First-principles data

According to r2SCAN+U (on a learned potential's structures, which DFT didn't relax again where its forces were small, with any size correction from that potential's own relaxations), güggenite (Cu<sub>2</sub>MgO<sub>3</sub>) (remark: here with no correction for the supercell's size) has a migration barrier for O by vacancies along the easiest path of 1.43 eV. At the r2SCAN (on a learned potential's structures, which DFT didn't relax again where its forces were small, with any size correction from that potential's own relaxations) level, Sr<sub>3</sub>Hf<sub>2</sub>O<sub>7</sub> (Ccce, orthorhombic) shows a migration barrier for O by vacancies along the easiest path of 0.68 eV. According to r2SCAN+U (on a learned potential's structures, which DFT didn't relax again where its forces were small, with any size correction from that potential's own relaxations), CaCu<sub>3</sub>Sn<sub>4</sub>O<sub>12</sub> (Im-3, cubic) has a migration barrier for O by vacancies along the easiest path of 0.82 eV. At the r2SCAN (on a learned potential's structures, which DFT didn't relax again where its forces were small, with any size correction from that potential's own relaxations) level, β-tantalum oxynitride (P2<sub>1</sub>/c, monoclinic) shows a migration barrier for O by vacancies along the easiest path of 1.04 eV. At the r2SCAN (on a learned potential's structures, which DFT didn't relax again where its forces were small, with any size correction from that potential's own relaxations) level, Bi4Ge3O12 (I-43d) (ion: O, by: vacancy, directions: 1) shows a migration barrier for O by vacancies along the easiest path of 1.29 eV. At the r2SCAN+U (on a learned potential's structures, which DFT didn't relax again where its forces were small, with any size correction from that potential's own relaxations) level, Ca<sub>2</sub>W<sub>3</sub>O<sub>8</sub> (Cm, monoclinic) (remark: here with no correction for the supercell's size) shows a migration barrier for O by vacancies along the easiest path of 1.50 eV. At the r2SCAN+U (on a learned potential's structures, which DFT didn't relax again where its forces were small, with any size correction from that potential's own relaxations) level, Al<sub>2</sub>MoO<sub>6</sub> (P4<sub>2</sub>/mnm, tetragonal) shows a migration barrier for O by vacancies along the easiest path of 1.33 eV. At the r2SCAN (on a learned potential's structures, which DFT didn't relax again where its forces were small, with any size correction from that potential's own relaxations) level, wolframite indium tantalate (P2/c, monoclinic) (ion: O, by: vacancy, directions: 1) shows a migration barrier for O by vacancies along the easiest path of 1.11 eV. According to r2SCAN (on a learned potential's structures, which DFT didn't relax again where its forces were small, with any size correction from that potential's own relaxations), scandium oxide (Sc<sub>2</sub>O<sub>3</sub>) (R-3c, rhombohedral) (ion: O, by: vacancy, directions: 1) has a migration barrier for O by vacancies along the easiest path of 0.89 eV. According to r2SCAN (on a learned potential's structures, which DFT didn't relax again where its forces were small, with any size correction from that potential's own relaxations), BaCrTeO<sub>6</sub> (C2, monoclinic) (remark: here with no correction for the supercell's size) has a migration barrier for O by vacancies along the easiest path of 1.39 eV. At the r2SCAN (on a learned potential's structures, which DFT didn't relax again where its forces were small, with any size correction from that potential's own relaxations) level, Li<sub>5</sub>NbO<sub>5</sub> (C2/m, monoclinic) (remark: here with no correction for the supercell's size) shows a migration barrier for O by vacancies along the easiest path of 0.90 eV.